Q: What does r²SCAN give for an extra C atom in amorphous Ta50C25N25 (in one cell, at the most stable site, with nearby atoms Ta 2.07, Ta 2.28, Ta 2.31, Ta 2.35, Ta 2.44 Å away) (remark: a most stable site has a host atom moved to another place, and a lower one may have been missed; a learned potential made the glass)?
A: The C vibrational frequency (frozen host, lowest of three modes) is 402 1/cm, the second-highest of the three vibrational frequencies of C in the frozen host is 485 1/cm and the highest of the three normal-mode frequencies of carbon in a rigid host is 635 1/cm.

Q: What does r²SCAN give for an additional C atom in a-Ru80P20 (single cell, most stable site, Ru neighbors at 2.00, 2.01, 2.02, 2.08, 2.10, 2.24 Å) (remark: a learned potential made the glass)?
A: The C vibrational frequency (frozen host, lowest of three modes) is 482 1/cm, the second-highest of the three vibrational frequencies of C in the frozen host is 553 1/cm and the highest of the three normal-mode frequencies of carbon in a rigid host is 565 1/cm.

Task: estimate the r²SCAN result for an additional C atom in a-W4N (in one cell, at the most stable site, with nearby atoms W 2.14, W 2.14, W 2.17, W 2.26, W 2.29, W 2.42, W 2.43 Å away) (remark: a learned potential made the glass).
Answer: C vibrational frequency (frozen host, lowest of three modes) 416 1/cm, second-highest of the three vibrational frequencies of C in the frozen host 594 1/cm and highest of the three normal-mode frequencies of carbon in a rigid host 635 1/cm

Task: estimate the r²SCAN result for an additional C atom in a-Ti35Al15N50 (in one cell, at the most stable site, with nearby atoms Al 1.91, Ti 2.04, Ti 2.07, Ti 2.14, Ti 2.32 Å away) (remark: a most stable site has a host atom moved to another place, and a lower one may have been missed; a learned potential made the glass).
Answer: C vibrational frequency (frozen host, lowest of three modes) 339 1/cm, second-highest of the three vibrational frequencies of C in the frozen host 665 1/cm and highest of the three normal-mode frequencies of carbon in a rigid host 718 1/cm